Calculated properties

## hydroxylated anatase TiO$_2$(001) at a terminal OH coverage of 4.7 nm⁻², C atom (in C4H8O; bonded to 2 H and 2 C; one of 2 alike) of reacted butanal (turned into C4H9O2 (with OH from the slab, on Ti)), at a coverage of 0.78/nm²
r²SCAN+rVV10 results
remark: the real surface's full reconstruction is left out; other products may be lower
bond length C-H: 1.09 Å
shortest bond length C-C: 1.52 Å
longest bond length C-C: 1.53 Å
height above the adsorbate-free surface's top heavy atom: 2.1 Å

## a-InGaZnO (In:Ga:Zn = 1:3:6), O atom (bonded to 1 Ga and 3 Zn; 3.84 Å from the defect) at an O vacancy with one H 4.2 Å away (charge -1; as H on metal; the missing O was bonded to 1 Ga and 3 Zn; the metals nearest to the vacant site are Zn at 1.4 Å, Zn at 1.4 Å, Zn at 1.6 Å, Zn at 3.4 Å and Zn at 3.4 Å)
LAK on r²SCAN geometries results
remark: such values missed their lab check; a learned potential made the glass; metals trap two of the electrons, and in HSE06 such forms are almost never as stable as charge +1
quadrupole coupling C_Q of ¹⁷O: -2.75 MHz

## the product complex of the gas-phase ligand exchange Mo((CH3)3CN)2(N(CH3)2)2 + AlH(CH3)2 → MoH((CH3)3CN)2(N(CH3)2) + Al(N(CH3)2)(CH3)2, singlet
ωB97X-D3(BJ) results
entropy at 298 K and 1 bar relative to the separated reactants: -244.5 J/(mol K)
N-Al distance (additional bond between the two reactants): 1.94 Å
N-Al Mayer bond order (additional bond between the two reactants): 0.56
total Hirshfeld charge on the first reactant's atoms: 0.15 e

## Si$_{36}$O$_{75}$H$_6$ model of amorphous SiO$_2$ with a 1:6 OH-to-Si ratio, reaction Si-OH + H2S → Si-SH + H2O of one molecule with one Si-OH bond, at one 1.62 Å bond picked for a low product, with the attacked Si bonded to 4 O, and the leaving O to 1 H and 1 Si at an angle of 118° to the bond, before the molecule comes
r²SCAN+rVV10 results
remark: the glass is a bond-switching model
Bader charge of the attacked Si: 3.25 e
Bader charge of the leaving O: -1.46 e

## La at the Cu/β-Si$_3$N$_4$ coincidence phase boundary, (111) plane of Cu against (0001) plane of β-Si$_3$N$_4$, A = 0.50 nm² per solute, coincidence lattice of 9:1 surface meshes, azimuthal rotation 0°, Si$_3$N$_4$ strained by -0.3% and -0.3%
r²SCAN results
remark: not checked against measurements; an idealized interface, with no sites tried inside the Si3N4; the conductor would break within itself first; the fracture surfaces are metastable; includes a transfer of charge that parted faces wouldn't have
free-surface segregation energy from a substitutional site in bulk Cu (negative if bound) (solute on the Si3N4 fracture surface): -5.73 eV

## HF + Si(OH)$_2$(CF$_3$)(OSiH$_3$) → SiH$_3$(OH) + SiF(OH)$_2$(CF$_3$) (in water), 1 mol dm⁻³ in pure water, undissociated forms, no explicit solvent
LC-ωPBE-D3(BJ)/SMD//B3LYP-D4 results
remark: checked against only a few measurements; the continuum hydrates HF too weakly
Gibbs energy of reaction at 25 °C: -17.0 kJ/mol

## amorphous SiO$_2$ with a surface F coverage of 4.1 nm⁻², etch step (*O)SiF3 + HF(g) + H2O(g) → *OH + H2O(g) + SiF4(g) (HF breaking the last Si-O back bond, with H2O as the proton's relay; once the site has reacted with 2 HF), at the Si atom initially coordinated to three F at 1.56, 1.57 and 1.57 Å and one O at 1.60 Å, breaking the 1.60 Å bond, 1.45 nm² supercell
r²SCAN+rVV10 results
remark: one edge is a state of the slab's back; one patch of a glass that a learned potential made; one site of one small amorphous model; the surface is metastable, as it has a lower form
theoretical gap of the thin slab with its surface states (before the step): 6.56 eV
theoretical gap of the thin slab with its surface states (after the step, with any gaseous product gone): 6.40 eV

## pristine Ru(0001), band of the antisymmetric Mo-F stretch of F bonded to Mo and Ru (mixed with the Ru-F stretch of F bonded to Mo and Ru; skeletal bend at Mo bonded to five F and three Ru; the lower in wavenumber of 2 such; one mode per cell) at the reacting site after the step MoF6 → MoF5* + F*, cell area 1.0 nm²
r²SCAN+rVV10 results
remark: not checked against measurements; the product may have lower forms
infrared intensity (per cell, field normal to the surface): 1.4 km/mol

## monoclinic HfO2 (space group P21/c), Sc on Hf's site next to W on Hf's site, charge +2, spin 1/2, about C1 symmetry, nucleus: O with 2 Hf at 2.14 to 2.25 Å and 1 Sc at 2.18 Å, with the most spin
HSE06 results
principal ¹⁷O hyperfine value (smallest in size): 78.8 MHz
principal ¹⁷O hyperfine value (middle in size): 79.6 MHz
principal ¹⁷O hyperfine value (largest in size): -293 MHz
core-polarization part of the isotropic ¹⁷O hyperfine coupling: 105 MHz

## amorphous In-Ga mixed oxide with a molar In-to-Ga ratio of 2:1, In atom (bonded to 6 O; 2.77 Å from the defect) at an O vacancy (charge +2; the missing O was bonded to 2 In and 1 Ga; nearest metals Ga at 2.6 Å, In at 2.6 Å, In at 2.8 Å, In at 3.2 Å and In at 3.4 Å)
HSE06 on r²SCAN geometries results
remark: such values missed their lab check, which had only other elements; a learned potential made the glass; includes a lasting rearrangement of the glass
quadrupole coupling C_Q of ¹¹⁵In: 316 MHz

## gaseous Me2SO2, name: dimethyl sulfone
binary-encounter-Bethe (BEB) theory on G0W0 levels//ωB97X-D3(BJ) results
remark: not checked against measurements
electron-impact ionization rate coefficient (Maxwellian electrons, kT = 2 eV): 1.3e-16 m³/s
electron-impact ionization rate coefficient (Maxwellian electrons, kT = 3 eV): 1.4e-15 m³/s
electron-impact ionization rate coefficient (Maxwellian electrons, kT = 5 eV): 1.1e-14 m³/s
electron-impact ionization rate coefficient (Maxwellian electrons, kT = 10 eV): 6.8e-14 m³/s

## 4H-SiC(0001) (H-covered, one H atop each uppermost Si), one impact of a neutral 25 eV Ar atom, perpendicular incidence, target point 0.1 Å from the highest Si, line 0.10 Å from H lying 1.5 Å above the top and 0.10 Å from Si lying at the top, substrate at 0 K
PBEsol on r²SCAN geometries results
remark: not checked against measurements; one trajectory, not a mean
lasting energy change (of the relaxed slab and whatever left it, at rest, over the untouched slab and the free projectile): 3.91 eV

## HfF$_4$(100) facet, reaction Hf(THF)2* + 4 F* → Hf vacancy + HfF4(THF)2(g) at a top Hf atom (originally bonded to 6 F), 1.52 nm² surface cell
rev-vdW-DF2//r²SCAN+rVV10 results
remark: not checked against measurements
desorption energy of the etch product: 3.25 eV

## GaF$_3$(01$\bar{1}$2), fivefold site, ligand transfer F* + Ga(NMe2)3 → NMe2* + GaF(NMe2)2, which hands NMe2 to a top Ga atom (originally bonded to 5 F), 2.01 nm² surface cell
HSE06-D3(BJ)//r²SCAN+rVV10 results
remark: r2SCAN+rVV10 missed its lab check on barriers; a higher saddle may lie on the way; a lower path may exist; other bonds change too; the saddle may be that of another motion
overall barrier (largest rise from any state to a later one, desorption included): 2.79 eV

## splitting of surface-bound SiH$_3$Br into surface-bound SiH$_2$Br and one hydrogen adatom on the molybdenum/silicon-terminated (110) face of tetragonal MoSi$_2$
harmonic transition-state theory on RPBE//rev-vdW-DF2 results
remark: it probably has a faster way to split; the saddle is mainly another motion than the bond's breaking; further bonds break past the saddle
log10 of the forward rate constant in s⁻¹ (200 °C): 8.0
log10 of the forward rate constant in s⁻¹ (300 °C): 8.9
log10 of the forward rate constant in s⁻¹ (400 °C): 9.6
log10 of the backward rate constant in s⁻¹ (300 °C, per site at unit coverages): 8.8
log10 of the reaction probability per collision from the gas (300 °C): -0.4

## pristine Ir(111), band of the antisymmetric N-C stretch of CH3 bonded to N (the highest in wavenumber of 3 such; one mode per cell) at the reacting site after the step Ti(NMe2)4 → Ti(NMe2)3* + NMe2*, cell area 1.0 nm²
r²SCAN+rVV10 results
remark: the product may have lower forms
mean length of the stretching bonds: 1.445 Å
Cartesian force constant between the bond's two atoms (along the bond): 20.2 eV/Å²

## wurtzite gallium(III) nitride (space group No. 186), scandium at the gallium position paired with lithium at the gallium position, q = -2, point group Cs
HSE06 at r²SCAN's lattice results
mean distance from Li to 4 N neighbours (for the defect's Li): 2.033 Å

## aqueous oxidation of the Si-Si bond of SiH-Si at a corner of a ten-atom cage cut from silicon and capped with H, as on a (111) face (a cluster model of silicon) by peracetic acid with HF, 3 additional explicit water molecules, 1 M preassociated etchant, stepwise oxidation
ωB97M-V/C-PCM//B3LYP-D4 results
remark: this method missed its lab check
Gibbs energy barrier at 25 °C (largest rise from the reactants or any minimum reached first): 134.5 kJ/mol
log10 of the Eyring rate per bond in s⁻¹ (25 °C, 1 mol/L of preassociated etchant): -10.8

## ferroelectric LN, platinum at the lithium position
r²SCAN with HSE06 band edges results
remark: spin-orbit coupling matters here, and is left out; less sure for a partly filled d or f shell; an unsure finite-size correction; the carriers may be the host's own; a charge may not be stable; the host's gap is unsure
transition level above valence band (+5/+4): 0.74 eV
transition level below conduction band (+5/+4): 4.29 eV

## reaction W((CH3)3CN)2(N(CH3)2)2(g) + 24 N2O(g) → W(s) + 12 CO2(g) + 15 H2(g) + 26 N2(g)
rev-vdW-DF2 results
remark: this method missed its lab check, putting depositions too far uphill
electronic reaction energy: -47.78 eV
reaction free energy with each gas at 1 bar (200 °C): -69.93 eV
reaction free energy with each gas at 1 bar (300 °C): -73.69 eV
reaction free energy with each gas at 1 bar (400 °C): -77.54 eV

## hydroxylated wurtzite ZnO(10-10), with 3.0 terminal OH, 3.0 bridging OH and 3.0 H2O per nm², etch step *Zn + *OH + HBr(g) → *Zn-Br + H2O(g) (HBr turning OH into H2O), 1.34 nm² cell
r²SCAN+rVV10 results
length of the new Zn-Br bond in the product: 2.38 Å

## HZO (HfZrO$_4$) (space group No. 7), tungsten at the hafnium position paired with nitrogen at the oxygen position, polar orthorhombic phase, Hf and Zr in alternate (001) planes, charge 0, spin 1/2, on the O site with 2 Hf and 1 Zr at a mean 2.11 Å, about C1 symmetry, nucleus: O with 1 Hf at 2.02 Å and 2 Zr at 2.03 to 2.14 Å, 2.77 Å from the atom with the most spin
r²SCAN on HSE06 geometries results
remark: the sign means little, as η is near 1
quadrupole coupling eQVzz/h of ¹⁷O: -0.81 MHz

## bare Al(111), band of the rock of CH3 bonded to Si (the lower in wavenumber of 2 such; 3 modes per cell) at the reacting site after the step SiMe3* → SiMe2* + Me* (earlier: SiMe3(NMe2) dissociates at its bond to NMe2), 1.1 nm² cell
rev-vdW-DF2 results
remark: not checked against measurements; the product may have lower forms
infrared intensity (per cell, field normal to the surface): 4.1 km/mol

## Si on C's site near the interface of nitrided SiO2 on the polar faces of 4H-SiC, 3.1 Å into the 4H-SiC from interface 2, the C face, (000-1), of 4H-SiC against nitrided SiO2, at a site bonded to 4 Si
HSE06 results
remark: one site in one model; includes a wider rearrangement of the stack; not converged with the cell's size; this method missed its lab check; includes rebonding
mass-weighted displacement ΔQ between the charge states (+4/+1): 8.9 amu^½ Å